Computed values

Within r²SCAN, Ca₂In (P6₃/mmc) is found to have a volumetric mass density of 3.40 g/cc, a decomposition energy ΔEd (compound minus competing phases) of 26 meV/atom, a cohesive energy of 2.63 eV/atom and a N(EF) of 1.16 per eV per atom.

Nb₄SiC₂ (P6₃/mmc) was studied in r²SCAN, where its volumetric mass density equals 7.16 g/cc, its decomposition energy ΔEd (compound minus competing phases) equals 171 meV/atom, its cohesive energy equals 7.06 eV/atom and its N(EF) equals 0.56 per eV per atom.

Within r²SCAN+rVV10, LaSeS5 (P1) is found to have a volumetric mass density of 3.41 g/cc, a decomposition energy ΔEd (compound minus competing phases) of 218 meV/atom and a cohesive energy of 3.91 eV/atom.

Within r²SCAN+rVV10, LiCu₃TiSe₄ (P4̄3m) is found to have a volumetric mass density of 5.11 g/cc, a decomposition energy ΔEd (compound minus competing phases) of -31 meV/atom and a cohesive energy of 4.11 eV/atom.